crystal  space group  case  functional  remark  work function [eV]
BaCuGe₃(100) surface  I4mm  9.0 Å thick layer  TM  -  3.5
TiCuAl₂(11-20) surface  R-3m  4.2 Å thick layer  r²SCAN+D3(BJ)  -  4.0
FeRh2Al8  Immm  (001) surface, 10.7 Å film  r²SCAN+rVV10  not the ground state; doubtful: the k-mesh, or the interpolation on it, may be too coarse  4.7
TaPtSe₅  Cmcm  atomically thin sheet, 1 ML  DFT (LDA)  -  5.6
Ta₂MoGa₂(100) surface  P4/mbm  13.4 Å thick layer  vdW-DF2  -  4.8
Fe₃Sn(10-10) surface  P6₃/mmc  13.9 Å thick layer  DFT-PBEsol  -  4.6
Ti₄Mo₃(001) surface  C2/m  10.4 Å thick layer  DFT-PBEsol  -  3.9
PdAuSnSb  -  (11-20) thin film, thickness ~8 Å, Si replacing the outermost Sn atoms  DFT-PBEsol  -  4.6
Ir4Rh  R-3m  (10-11) surface, 9.3 Å film  DFT-r2SCAN  -  5.2
AlB₂(11-20) surface  P6/mmm  4.5 Å thick layer  vdW-DF3-opt2  doubtful  5.1
Co2Pd3Ni4  C2/m  (110) surface, 10.2 Å film  DFT-PBEsol  -  4.7
DyAgSb₂(100) surface  P4/nmm  4.3 Å thick layer  DFT-PBEsol  -  4.5
BaRuZnP  -  (100) film, about 8 Å thick (on the ordered crystal's own axes), with Os for the outermost Ru  DFT-HSE06  -  2.9
MgPdF₆(10-10) surface  R-3  7.2 Å thick layer  r²SCAN+D3(BJ)-ATM  -  9.0
Ti₅In₄Ga(110) surface  P4/mmm  4.1 Å thick layer  DFT-PBEsol  -  4.2
NbW2S5Te  Cm  sheet, 1 layer  HSE06+D3(BJ)  doubtful  5.4
MnAl₅(10-10) surface  P-62m  16.2 Å thick layer  DFT-PBEsol  -  3.8
BaPdSi(001) surface  P2₁3  10.0 Å thick layer  DFT-PBEsol  -  3.0
V₁₀Mn(001) surface  C2/m  9.7 Å thick layer  DFT-PBEsol  -  4.0
ZrVSb  -  (100) thin film, ~8 Å thick, indexed on the ordered crystal's axes, outermost Sb replaced by As  DFT-PBEsol  -  4.1
HfZrCN(100) surface  I-4m2  11.5 Å thick layer  DFT (LDA)  -  3.0
LuCo2Ge2  I4/mmm  (100) surface, 3.9 Å film  DFT-r2SCAN  -  4.5
Pd₈Au(100) surface  I4/mmm  16.5 Å thick layer  DFT-PBEsol  -  4.9
Ta₃NbP₄(100) surface  Imm2  6.6 Å thick layer  DFT-r2SCAN  -  4.4